DFT results

| compound | symmetry | system | method | remark | formation energy [eV] |
|---|---|---|---|---|---|
| FeAl3Si2 | I4cm | neutral Fe vacancy, 24-atom cell, from the pure elements | r2SCAN+rVV10 | - | 2.58 |
| ZrTa2C3 | I4/mmm | neutral C vacancy (next to 2 Ta and 4 Zr), 30-atom cell, from the pure elements | PBEsol | - | 0.51 |
| Pt9CuZn2 | P4/mmm, #123 | neutral Cu on the Pt site (CuPt) (site 1 of 4), 48-atom supercell, referenced to the pure elements | PBEsol | - | 0.22 |
| V4CrMn | P4/mmm, #123 | neutral Mn on the vanadium site (Mn(V)) (next to 1 Cr, 4 Mn and 9 V), 24-atom supercell, referenced to the pure elements | r2SCAN | - | 0.46 |
| LaRh2P2 | P3221 | neutral La interstitial, 30-atom cell, from the pure elements | r2SCAN | - | 3.09 |
| La2Pt2SbP | P3m1 | neutral Sb-on-P antisite, 24-atom cell, from the pure elements | LDA | doubtful: it includes the strain energy of another functional's geometry | 0.00 |
| Ba2PtSi | R3m, #160 | neutral Pt on the Si site (PtSi), 28-atom supercell, referenced to the pure elements | r2SCAN | - | -0.08 |
| In7P4As3 | Cm, #8 | neutral As on the In site (AsIn) (site 4 of 7), 42-atom supercell, referenced to the pure elements | WC | doubtful: it includes the strain energy of another functional's geometry | 1.52 |
| Pd7Cu3 | C2/m | neutral H interstitial, 30-atom cell, Pd-rich | PBEsol | - | -0.23 |
| YPd6Sb4 | P-6m2, #187 | neutral Sb vacancy (VSb) (6-fold site), 33-atom supercell, referenced to the pure elements | PBEsol | - | 1.30 |
| α-NbO2 | I41/a | neutral Nb vacancy (site 2 of 2), 48-atom cell, O-rich | PBEsol | doubtful: the cell isn't fully relaxed | -5.14 |
| Rh2AgSe4 | I41/amd, #141 | neutral Rh on the Ag site (RhAg), 28-atom supercell, referenced to the pure elements | HSE06 | doubtful: it includes the strain energy of another functional's geometry | -0.07 |
| ordered NbAs0.25P0.75 | Pc, #7 | neutral As vacancy (VAs), 32-atom supercell, referenced to the pure elements | r2SCAN | - | 3.85 |
| ZrTaIr2 | P4/mmm, #123 | neutral Ir vacancy (VIr), 32-atom supercell, referenced to the pure elements | PBEsol | - | 2.89 |
| Ba2Mg3Al | R-3m, #166 | neutral Ba on the Mg site (BaMg), 24-atom supercell, referenced to the pure elements | PBEsol | - | 0.65 |
| ordered W1.5Mo0.5C | P2/m, #10 | neutral C vacancy (VC) (site 2 of 4), 36-atom supercell, referenced to the pure elements | PET-OMat-S (machine-learned potential) | - | 0.60 |